| formula | symmetry | method | total magnetic moment per atom [Bohr magnetons per atom] |
|---|---|---|---|
| Au2HfIn | Fm-3m | PBE | 0.00 |
| InLuS3 | R-3, #148 | HSE06 | 0.00 |